DFT results

Within r²SCAN, the (11-20) surface of MgHf2C (R3m) (9.8 Å film) is found to have an electronic density of states near the Fermi level (within about 0.2 eV) of 0.653 states/eV per atom.
tetragonal TaW₆(100) surface (I4/mmm) (4.8 Å film) was studied in HSE03, where its electronic density of states near the Fermi level (within about 0.2 eV) equals 0.923 states/eV per atom.
Within GGA-PBEsol, tetragonal BaPtIn₃(100) surface (I4mm) (7.1 Å film) (remark: doubtful) is found to have an electronic density of states near the Fermi level (within about 0.2 eV) of 0.669 states/eV per atom.
Within r2SCAN+D3(BJ)-ATM, tetragonal BaCuGa₃(100) surface (I4mm) (6.6 Å film) is found to have an electronic density of states near the Fermi level (within about 0.2 eV) of 0.589 states/eV per atom.
Within GGA-PBEsol, the (001) surface of NiCr2S4 (C2/m) (5.1 Å film) is found to have an electronic density of states near the Fermi level (within about 0.2 eV) of 0.852 states/eV per atom, a maximum local spin moment of 0.000 μ_B and a spin polarization P close to the Fermi level of -13.78 %.
Within HSE, a (101) film of Ca₅Ag₄Zn (about 7 Å thick ({510} on the underlying cubic axes), with Cu for the outermost Ag) is found to have an electronic density of states near the Fermi level (within about 0.2 eV) of 0.449 states/eV per atom.
Within r²SCAN, cubic PtCu₂Al(110) surface (F-43m) (6.3 Å film) (remark: doubtful) is found to have an electronic density of states near the Fermi level (within about 0.2 eV) of 0.420 states/eV per atom.
Within GGA-PBEsol, monoclinic Fe₂Ir(100) surface (C2/m) (4.2 Å film) is found to have an electronic density of states near the Fermi level (within about 0.2 eV) of 1.327 states/eV per atom, a spin polarization P close to the Fermi level of -3.00 % and a maximum local spin moment of 2.876 μ_B.
Within vdW-DF-cx, a (001) film of La₈PdSn₂ (about 13 Å thick (on the ordered crystal's own axes), with Lu for the outermost La) is found to have an electronic density of states near the Fermi level (within about 0.2 eV) of 1.020 states/eV per atom.
Within GGA-PBEsol, the (110) surface of Mo5Pt4 (I4/mmm) (11.8 Å film) is found to have an electronic density of states near the Fermi level (within about 0.2 eV) of 1.075 states/eV per atom.
tetragonal Hf₅Fe₄Al(101) surface (P4/mmm) (12.2 Å film) was studied in GGA-PBEsol, where its electronic density of states near the Fermi level (within about 0.2 eV) equals 0.810 states/eV per atom and its maximum local spin moment equals 2.082 μ_B.
Within GGA-PBEsol, tetragonal WMoCr(100) surface (P4/nmm) (9.1 Å film) is found to have an electronic density of states near the Fermi level (within about 0.2 eV) of 0.955 states/eV per atom.